{"formula": "m-ZrO2", "case": "Sc–Ti complex (Sc(Zr)–Ti(Zr)), charge 0, spin 1/2, about C1 symmetry, nucleus: Zr with 7 O at 2.06 to 2.26 Å, 2.26 Å from the atom with the most spin", "xc": "HSE06", "remark": "a lower, rearranged state exists; the isotropic part is numerically unsure by about 3 MHz; the isotropic part lacks core polarization", "isotropic hyperfine parameter a for zirconium-91 [MHz]": 9.51}